DFT results

Crystal & Symmetry & Case & Theory & Remark & Result \\
\hline
RhNb & P4/mmm, tetragonal & indium-on-niobium substitution (InNb), 12.5% In substitution & hybrid DFT (HSE06) & - & DOS within ~0.4 eV of E$_F$ 0.624 states/eV per atom \\
AlZnPd$_2$Sr & I$\bar{4}$m2, tetragonal & (100) surface, 4.2 Å thin film & r²SCAN+D3(BJ)-ATM & - & electron work function 3.41 eV \\
Mo$_3$W$_2$ZrN$_6$ & P312, trigonal & - & DFT (LDA) & doubtful: it includes the strain energy of another functional's geometry & ΔH$_f$ -1.18 eV per atom \\
PbLaCsF$_6$ & P3, trigonal & neutral interstitial lanthanum (La$_{\mathrm{i}}$), pure-element reservoirs, 27-atom supercell & PET-OMat-S (machine-learned potential) & - & formation energy E$_f$ -0.77 eV \\
NiPd$_3$Fe$_4$ & C2/m, monoclinic & - & DFT (r2SCAN) & - & calculated electronic band gap 0.00 eV \\
ZnPt$_5$Sc$_2$ & Pbam, orthorhombic & (100) surface, 13.9 Å thin film & HSEsol & doubtful: it includes the strain energy of another functional's geometry & surface formation energy 2.30 J/m2 \\
PdBaP & I4$_1$md, tetragonal & (100) surface, 10.9 Å thin film & DFT-PBEsol & - & surface formation energy 0.89 J/m2 \\
Ni$_3$PdRu$_2$GeSi$_2$ & Amm2, orthorhombic & - & PET-OMat-S (machine-learned potential) & - & average volume per atom 12.7 Å³ per atom \\